Computed values

## vapor-phase elimination of atomic Cl from FeOCl₂ to give FeOCl
CCSD(T)//ωB97X-D3(BJ) results
remark: not checked against measurements; some of this molecule's thresholds have a large triples correction; a ground state's spin is unsure
bond dissociation energy at 0 K: 2.30 eV

## SiH₄* ⟶ SiH₃* + H* at the Si-terminated (011) facet of RhSi (MnP structure type, lattice constants b < a < c)
optB88-vdW//rev-vdW-DF2 results
remark: the same calculation in rev-vdW-DF2 missed its lab check
intrinsic activation energy of the surface step, from the adsorbed reactant: 0.05 eV
ETS − E(gas-phase reactant): -0.32 eV

## monoclinic ZrO2 (P21/c), Si on Zr's site, charge -1, spin 1/2, about C1 symmetry, nucleus: O with 3 Zr at 2.08 to 2.14 Å, 2.83 Å from the atom with the most spin
PBEsol on HSE06 geometries results
¹⁷O Fermi contact term: -36.3 MHz
axial component of the ¹⁷O hyperfine tensor, (A∥ − A_iso)/2: -3.56 MHz
e²qQ/h for ¹⁷O: 0.69 MHz
Voronoi atomic spin population ρ: 0.046 electrons

## bare Mo(110) slab, surface Mo atom (bonded to 10 Mo, and to Cl of the adsorbate; level with the adsorbate-free surface's top heavy atom; one of 4 alike) beside the adsorbed product of the step BCl3 → BCl2* + Cl*, coverage 0.89 per nm²
r2SCAN ΔSCF on r2SCAN+rVV10 geometries results
remark: its lab check passed, but had no case like this; the product may have lower forms
Mo 3d5/2 XPS peak position on a Fermi-referenced binding-energy scale calibrated with one measured line: 227.74 eV
Mo 3d5/2 CLS relative to the substrate component: -0.16 eV
Mo 3d5/2 initial-state shift vs. the substrate line: 0.00 eV
final-state component of the Mo 3d5/2 CLS (referenced to the substrate line): -0.16 eV

## elementary step HCl* + O* → OH* + Cl* on tetragonal MoSi₂(112) with Si termination
RPBE//rev-vdW-DF2 results
remark: not checked against measurements
energy change of the surface reaction, each species adsorbed on its own: -1.89 eV

## GaN, antimony replacing nitrogen (Sb_N), net spin 1 μB at charge +1 and 0 μB at charge 0
DFT-r2SCAN results
remark: such values missed their lab check
spectral width of the emission at T = 0 K (e⁻ capture, initial q = +1): 0.37 eV

## electron-impact fragmentation of InOI gas into the cation InI⁺ and the atomic anion O⁻
CCSD(T)//ωB97X-D3(BJ) results
remark: not checked against measurements
thermodynamic threshold (T = 0 K): 9.79 eV

## a single Ru adatom on Cu(111) with Zr in a quarter of its top layer
transition-state theory on r2SCAN+rVV10 results
remark: not checked against measurements; the adatom is metastable, as it's lower once it enters or rearranges the surface; the added element's arrangement is assumed
single-path hopping rate in the most favorable direction at 25 °C: 2.6e+06 s⁻¹
single-path hopping rate in the most favorable direction at 100 °C: 4e+07 s⁻¹
single-path hopping rate in the most favorable direction at 250 °C: 9e+08 s⁻¹
single-path hopping rate in the most favorable direction at 400 °C: 5e+09 s⁻¹

## pre-reactive complex in the gas-phase reaction of MoOF₄ with SiH(NH₂)₃ to give MoH(O)F₃ and SiF(NH₂)₃, singlet; second reactant: a molecular model of a hydride on nitride; surface modeled: silicon nitride
PW6B95-D3(BJ)//ωB97X-D3(BJ) results
remark: not checked against measurements
H(298 K) − ΣH(free reactants, 298 K): -90.5 kJ mol⁻¹

## reaction cyclo[CH2CH2CH2CH2CH2CH]* → cyclo[CH2CH2CH2CH2CHCH]* + H* on Si-terminated C49-TiSi2(021) (axes a < c < b)
RPBE//rev-vdW-DF2 results
intrinsic activation energy of the surface step, from the adsorbed reactant: 1.42 eV

## MoP (P6̄m2, #187), copper interstitial migration
optB86b-vdW on r2SCAN geometries results
remark: not checked against measurements
Em along [001]: 1.92 eV
migration energy for three-dimensional diffusion: 2.58 eV
formation energy of the highest transition state for Cu migration, referenced to bulk Cu: 5.21 eV

## a-InGaZnO (In:Ga:Zn = 5:1:3), Zn atom (bonded to 4 O; 2.79 Å from the defect) at an O vacancy (charge +2; the missing O was bonded to 2 In and 2 Zn; nearest metals Zn at 2.3 Å, In at 2.6 Å, Zn at 2.8 Å, In at 2.8 Å and Ga at 3.1 Å)
LAK on r2SCAN geometries results
remark: such values missed their lab check; a learned potential made the glass; includes a lasting rearrangement of the glass
C_Q(⁶⁷Zn): 27.7 MHz

## otherwise H-saturated Ge(001)(2×1), reaction Ge2H6(g) → GeH3* + GeH3* (dissociative adsorption) at the two atoms of one dimer (bare Ge and bare Ge), 2.56 nm² cell
RPBE//r2SCAN+rVV10 results
remark: not checked against measurements
adsorption energy before reaction, E(adsorbed) − E(separated): 0.24 eV
reaction energy for the lowest-energy site found, from separated reactants to product: -1.20 eV

## CHCHCO* → C₂H₂* + CO* on Rh(211)
optB88-vdW//rev-vdW-DF2 results
remark: the same calculation in rev-vdW-DF2 missed its lab check
intrinsic activation energy of the surface step, from the adsorbed reactant: 0.51 eV

## aqueous conversion of [Cu(C2H3O2)2]⁻ (linear, singlet, ligand bound by 2 carboxyl O) to [Cu(C2H3O2)2(H2O)]⁻ (T-shaped, singlet, ligand bound by 2 carboxyl O), balanced by liquid water; ligand, in any protonation state: acetate
ωB97M-V/SMD//B3LYP-D4 with no outer waters results
remark: not checked against measurements
standard ΔG at 25 °C: 23.6 kJ mol⁻¹

## NHN* dissociation to N₂* and H* on the Mo/N termination of β-Mo₂N(001)
RPBE//rev-vdW-DF2 results
remark: not checked against measurements
energy change of the surface reaction, each species adsorbed on its own: -0.20 eV

## strontium-doped ZrO₂ in the polar Pca2_1 phase, Sr on 3.12% of cation sites with compensating V_O on 1.56% of O sites, (001) film at +2% biaxial strain, one quasi-random Zr31SrO63 cell, lowest unconstrained path found for polarization reversal in 32 formula units
DFT (LDA) results
remark: not checked against measurements; the path passes a structure below both polar states; its saddle is one of uniform reversal
energy barrier for polarization reversal: 24.8 meV per formula unit

## chlorine-terminated Si(001)-2×1 surface, in-plane strain +1.5% (positive = tensile), reaction SiCl2(g) + Cl* → SiCl3* (insertion in a surface bond) at a surface Si atom, 2.44 nm² cell
transition-state theory on HSE06-D3(BJ)//r2SCAN+rVV10 results
remark: not checked against measurements
log10 of the rate in s⁻¹ per unoccupied site for gas-phase reactant at 1 Torr crossing the barrier at 400 °C: 1.0
log10 of the rate in s⁻¹ per unoccupied site for gas-phase reactant at 1 Torr crossing the barrier at 600 °C: 1.1
log10 of the rate in s⁻¹ per unoccupied site for gas-phase reactant at 1 Torr crossing the barrier at 800 °C: 1.3
log10 of the rate in s⁻¹ per unoccupied site for gas-phase reactant at 1 Torr crossing the barrier at 1000 °C: 1.3
common logarithm of the rate constant in s⁻¹ for the adsorbed reactant to cross the barrier at 400 °C: 9.3
common logarithm of the rate constant in s⁻¹ for the adsorbed reactant to cross the barrier at 600 °C: 9.8

## ZrO₂ (polar orthorhombic, No. 29) doped with Ba and Nb on 3.12% and 6.25% of the cation sites respectively, stress-free, one quasi-random Zr29Nb2BaO64 cell
DFT-r2SCAN results
average low-frequency dielectric constant at constant strain: 28.6
ε11^S (static, a = long axis): 23.8
low-frequency dielectric constant along [010], clamped cell: 31.8
static dielectric constant along the polar c axis at fixed strain: 30.2

## Ta (Im-3m), interstitial C, most stable site, C next to 6 Ta, C taken from diamond
PBEsol on rescaled r2SCAN geometries results
remark: the same calculation in r2SCAN missed its lab check on heats of solution
solution energy E_sol excluding zero-point energy: -0.90 eV

## the gas-phase dissociation Mg(vinyl)Cl⁺ → MgCl⁺ + C2H3
ωB97M-V//ωB97X-D3(BJ) results
remark: not checked against measurements
fragmentation energy at 0 K: 1.75 eV

## Al(CH₃)₃I(ads) → Al(CH₃)₃(ads) + I(ads) on Al-terminated γ-TiAl(110)
harmonic transition-state theory on rev-vdW-DF2 results
remark: this method missed its lab check on barriers; only an estimate, as no saddle converged
lg(k_fwd/s⁻¹) at 200 °C: 11.1
lg(k_fwd/s⁻¹) at 300 °C: 11.6
lg(k_fwd/s⁻¹) at 400 °C: 12.0
log10 of the reverse reaction rate per site in s⁻¹ at unit coverages and 300 °C: 9.0

## antipolar ZrO₂ (Pbca, No. 61) with 3.12% N occupancy of the anion positions and 1.56% of the O positions unoccupied to compensate, stress-free, Zr32O61N2 cell
r2SCAN+rVV10 results
Zr effective coordination number: 6.7
d_mean(Zr), bond length: 2.149 Å
O effective coordination number: 3.4
d_mean(O), bond length: 2.148 Å
N effective coordination number: 3.8
d_mean(N), bond length: 2.132 Å

## Ti-alloyed polar Pca2₁ ZrO₂ with Ti on 12.5% of cation sites, (111) film at +2% biaxial strain, one quasi-random Zr28Ti4O64 cell, single domain, axis 1 the long one and 3 along the polarization as counted from fluorite
DFT-r2SCAN results
remark: not checked against measurements; the polar phase is strongly distorted
elastic stiffness coefficient c44 (Voigt notation): 70 GPa
elastic stiffness coefficient c55 (Voigt notation): 8 GPa
elastic stiffness coefficient c66 (Voigt notation): 69 GPa

## gas-phase dissociative ionization e⁻ + SeMe → Se + CH3⁺ + 2 e⁻
B2GP-PLYP-D3(BJ)//ωB97X-D3(BJ) results
remark: not checked against measurements
thermodynamic threshold (T = 0 K): 12.38 eV

## InGaZnO₄ (P2/m, #10), aluminum-vacancy pair (Al_Zn–V_Zn), Ga and Zn ordered in rows, charge 0, spin 1/2, about C1 symmetry, nucleus: Al with 5 O at 1.81 to 1.98 Å, part of the defect, 4.08 Å from the atom with the most spin
DFT-HSE06 results
remark: this charge is never the stable one; the isotropic part lacks core polarization
²⁷Al Fermi contact coupling A_iso: -0.15 MHz
axial part b of the aluminum-27 hyperfine interaction (A∥ = A_iso + 2b): 0.25 MHz

## gas-phase dissociative ionization e⁻ + Ru(allyl)(CO) → Ru(CO) + allyl⁺ + 2 e⁻
ωB97M-V//ωB97X-D3(BJ) results
remark: not checked against measurements
thermodynamic threshold (T = 0 K): 10.86 eV

## Si3Ge (P-4m2) with B on 6.25% of the Ge sites (7.5×10²⁰ cm⁻³), ordered alloy, periodic array of neutral dopants, at the undoped r2SCAN lattice, no spin-orbit coupling
LAK on r2SCAN geometries results
remark: not checked against measurements
Fermi level penetration into the valence band (rigid bands of the pure host, same hole density): 0.279 eV
rigid-band DOS at EF of the host at the same p-type carrier concentration: 4.5e+21 per eV per cm³

## amorphous In-Ga-Zn oxide (In:Ga:Zn = 1:1:2), O atom (bonded to 1 In, 1 Ga and 2 Zn; 3.07 Å from the defect) at interstitial H (charge -1; as a hydroxyl; nearest metals Ga at 2.5 Å, In at 2.7 Å, Ga at 2.8 Å, In at 3.0 Å and Zn at 3.1 Å)
LAK on r2SCAN geometries results
remark: such values missed their lab check; a learned potential made the glass; the structure isn't a minimum in HSE06; metals trap two of the electrons, and in HSE06 such forms are almost never as stable as charge +1; includes a lasting rearrangement of the glass
¹⁷O C_Q: 2.22 MHz

## amorphous HfO2 with 6.7 OH per nm², inhibitor layer of 1,2,4-triazole (bound by triazole + OH* → C2H2N3* + H2O), 1.19 nm² cell
optB88-vdW//r2SCAN+rVV10 results
remark: r2SCAN+rVV10 missed its lab check on layers' densities and losses; one patch of a glass that a learned potential made
coverage-dependent reaction energy per added molecule (0 to 0.8 molecules per nm²): -0.42 eV
coverage-dependent reaction energy per added molecule (0.8 to 1.7 molecules per nm²): -0.64 eV
coverage-dependent reaction energy per added molecule (1.7 to 2.5 molecules per nm²): -0.12 eV
coverage-dependent reaction energy per added molecule (2.5 to 3.3 molecules per nm²): -0.42 eV
coverage-dependent reaction energy per added molecule (3.3 to 4.2 molecules per nm²): -0.21 eV
coverage-dependent reaction energy per added molecule (4.2 to 5 molecules per nm²): 0.74 eV

## the gas-phase reaction MoH2Cp2 + cyclo[OSiH2OSiH2OSiH2OSiH2] → MoH(OSiH2OSiH2OSiH2OSiH3)Cp2, second reactant: a molecular model of a siloxane ring of four Si; surface modeled: silica
ωB97X-D3(BJ) results
first reactant's reacting Mo–H bond length: 1.67 Å
MBO(Mo–H) for the reacting bond in the first reactant: 0.84
first reactant's Hirshfeld charge on molybdenum: 0.35 e
Si–O bond length (reacting bond, second reactant): 1.63 Å
Mayer bond order of the second reactant's reacting silicon–oxygen bond: 1.12
Hirshfeld atomic charge of Si at the reaction center in reactant 2: 0.5 e

## Si–N scission reaction between F⁻ and a water-solvated silicon nitride cluster (Si(OH)₃-NH₂), 1 further explicit water, etchant at 1 mol/L, associative path
ωB97M-V/SMD//B3LYP-D4 results
remark: this method missed its lab check; with so few waters the separated reactants lie too high, so the etchant seems too reactive; ωB97M-V's Si-N barriers are far below those from measured etch rates
activation free energy at 25 °C (largest rise from the reactants or any earlier minimum): 24.7 kJ mol⁻¹
log₁₀(k_TST/s⁻¹) per bond (25 °C, [etchant] = 1 M): 8.5